DFT results

* chalcostibite CuSbS2 in Pnma, +2.4% uniaxial strain along [100]: TPSSh computed smallest direct gap 1.485 eV [measured: unstrained CuSbS2 (Pnma): smallest direct gap 1.6 eV (300 K, optical absorption)]
* orthorhombic Cs1 Ge1 Hg1 Rb1 Se4 in I222: DFT-PBEsol longitudinal speed of sound in a polycrystal 2.443 km/s, transverse speed of sound in a polycrystal 1.267 km/s, elastic Debye temperature 135.3 K
* orthorhombic Sc-Hf-Zr-Ru compound Sc3Hf2ZrRu6 in Immm: DFT-r2SCAN formation energy -0.76 eV per atom
* TiNbPd4 in Pmmm: DFT-PBEsol lowest optical phonon at the zone centre (negative if imaginary) 75.02 cm⁻¹, electron-phonon coupling constant λ 0.371, electrons' mean free path at 300 K 6.489 nm
* HP-clinoenstatite MgSiO3, at 8 GPa: DFT-r2SCAN computed band gap 5.86 eV [measured: MgSiO3 (enstatite, Pbca) at ambient pressure: band gap 8.8 eV (300 K, normal-incidence specular reflectance)]
* HgCdC4N4S4 in I-4, on the lattice of HgZnC4N4S4: DFT-r2SCAN mean distance to the nearest neighbour 1.472 Å, mean distance from the Cd site to its 4 nearest neighbours 2.162 Å
* monoclinic yttrium gallium nitride (Y4GaN5) in C2/m: DFT-HSE06 computed smallest direct gap 2.172 eV
* orthorhombic As1 Mg2 Ni4 P3 in Amm2: PET-OMat-S (machine-learned potential) elastic Debye temperature 321.4 K
* rhombohedral barium calcium sulfide (BaCaS2) in R-3m: PET-OMAD-S (machine-learned potential) volume 26.9 Å³ per atom
* trigonal Pt1 S4 Se2 Zr2 in P3m1: optB88-vdW hole mass (harmonic mean over directions) 1.426 m_e
* orthorhombic radium gold chloride (RaAu2Cl6) in Immm: DFT-PBEsol (remark: without LO-TO splitting) highest zone-center phonon frequency 339 cm⁻¹
* trigonal Ge1 S3 Se3 Zr2 in P3m1: DFT-HSE06 mean electron effective mass 0.43 electron masses